{"compound": "AgLa3O6", "space_group": "#10", "system": "Eu incorporated on the La sublattice (EuLa), 2n position, fractional coordinates 0.39, 0.5, 0.23, decomposition products as chemical reservoirs", "method": "r²SCAN with HSE06 band edges", "remark": "further charges may be stable", "defect formation energy of the +1 charge state for EF at the valence band edge [eV]": -0.45, "defect formation energy of the 0 charge state for EF at the valence band edge [eV]": 0.18, "defect formation energy of the -1 charge state for EF at the valence band edge [eV]": 2.69}